Simulation summary

the reaction CH3F* → CH3* + F* on Ni-terminated δ-Ni2Si(100) (axes b < a < c) was studied in optB88-vdW//rev-vdW-DF2 (remark: the same calculation in rev-vdW-DF2 missed its lab check), where its ETS − EIS, with the adsorbed reactant as initial state equals 1.15 eV and its Ea,app (from the gas-phase reactant) equals 0.73 eV.
the reaction CH3OH* → CH3O* + H* on Si-terminated NiSi2(111) was studied in r2SCAN+rVV10//rev-vdW-DF2 (remark: the same calculation in rev-vdW-DF2 missed its lab check), where its ETS − EIS, with the adsorbed reactant as initial state equals 0.47 eV and its Ea,app (from the gas-phase reactant) equals -0.12 eV.
the elementary step CHOH* → COH* + H* at the Al/Ir-terminated (110) surface of IrAl was studied in RPBE//rev-vdW-DF2, where its ETS − EIS, with the adsorbed reactant as initial state equals 1.04 eV.
the reaction CH2NH* → CH2* + NH* on Ni/Si-terminated NiSi(111) was studied in rev-vdW-DF2 (remark: this method missed its lab check), where its ETS − EIS, with the adsorbed reactant as initial state equals 1.16 eV and its Ea,app (from the gas-phase reactant) equals -1.28 eV.
Within RPBE//rev-vdW-DF2, *CH3C(C)C(C)CH2 → *CH2C(C)C(C)CH2 + *H over Ru(0001) is found to have an ETS − EIS, with the adsorbed reactant as initial state of 1.12 eV.
Within optB88-vdW//rev-vdW-DF2, the reaction SiBr3N(CH3)2* → N(CH3)2* + SiBr3* on Si-terminated C49-TiSi2(021) (axes a < c < b) (remark: the same calculation in rev-vdW-DF2 missed its lab check; only an estimate, as no saddle converged) is found to have an ETS − EIS, with the adsorbed reactant as initial state of 1.38 eV and an Ea,app (from the gas-phase reactant) of 0.50 eV.
the reaction Mo(N(CH3)2)3(NH2)* → Mo(HN(CH3)2)(N(CH3)2)2(NH)* on Mo/N-terminated β-Mo2N(001) was studied in optB88-vdW//rev-vdW-DF2 (remark: the same calculation in rev-vdW-DF2 missed its lab check), where its ETS − EIS, with the adsorbed reactant as initial state equals 1.49 eV.
Within RPBE//rev-vdW-DF2, *NH2NH → *NHNH + *H over Rh(211) is found to have an ETS − EIS, with the adsorbed reactant as initial state of 1.18 eV.